DFT results

| Crystal | Space group | Functional | Theoretical E_g (direct) [eV] |
|---|---|---|---|
| C11H15N3O3S | P-1 | r2SCAN+rVV10 | 3.29 |